First-principles data

formula  symmetry  system  theory  calculated band gap [eV]
CaC2-II  No. 15  -  HSE12s  3.4
ordered Mg0.2Hg0.8Se0.4Te0.6  No. 160  -  HSE  0.0
Pt2RuTiSi5  No. 156  -  optB86b-vdW  0.0
Pt6GeSi2  No. 69  +1.6% biaxial strain in the (001) plane  GGA-PBEsol  0.0
Re3Pt  Pm-3m  on the lattice of Mn3Pt  HSE  0.0
Y3N2  No. 166  -  HSE  0.0
Al2ScLaO6  No. 123  +0.75% shear strain between [100] and [001]  B3LYP  3.7
GaNaGeO4  No. 82  -  HSE  5.2
MnO4  P2/m  no spin  r²SCAN+D3(BJ)  0.0
Sc2MgSiN4  No. 121  -  DSH  4.2
BiAl2O5  No. 15  on the lattice of In2BiO5  HSE  0.0
C6H14N2Te10  No. 2  -2.4% uniaxial strain along [100]  HSE06+D3(BJ)  1.2